* Sb4SeSTe4 in Pm: SevenNet-l3i5+D3(BJ) (machine-learned potential) formation energy from the elements -0.18 eV/atom
* Si2CGe in R3m: SCAN (remark: doubtful: it includes the strain energy of another functional's geometry) formation energy from the elements 0.38 eV/atom
* LaScSb$_2$O$_6$ in R3m: SevenNet-0 (machine-learned potential) formation energy from the elements -2.39 eV/atom
* TaSnS$_2$Se$_2$ in Pm: r²SCAN+rVV10 (remark: doubtful: it includes the strain energy of another functional's geometry) formation energy from the elements -0.77 eV/atom
* WMo in Amm2: MACE-MPA-0 (machine-learned potential) formation energy from the elements 0.00 eV/atom
* Al4PAsSb2 in Cm: r2SCAN formation energy from the elements -0.40 eV/atom
* SiGe in Pmma: vdW-DF2 (remark: doubtful: it includes the strain energy of another functional's geometry) formation energy from the elements 0.07 eV/atom
* Zr$_2$TiN$_3$ in P-3m1: PET-MAD-S 1.6 (machine-learned potential) formation energy from the elements -1.94 eV/atom
* YGaO$_3$ in I4/mcm: LAK (remark: doubtful: it includes the strain energy of another functional's geometry) formation energy from the elements -2.94 eV/atom
* Hf$_2$MoWO$_{10}$ in Cm: r2SCAN (remark: doubtful: it includes the strain energy of another functional's geometry) formation energy from the elements -2.80 eV/atom
* GeSb$_2$Te$_4$ (GST124) in R3m: LDA (remark: doubtful: it includes the strain energy of another functional's geometry) formation energy from the elements -0.08 eV/atom; vs measured: GeSb2Te4 (layered tetradymite-like, R-3m): formation enthalpy = -79.14 kJ/mol (298 K, silver-saturated, extrapolated from 455-505 K, EMF of galvanic cells)
* Sn3S5Se in R3, sheet, 1 layer: PET-OMat-S+D3(BJ) (machine-learned potential) formation energy from the elements -0.44 eV/atom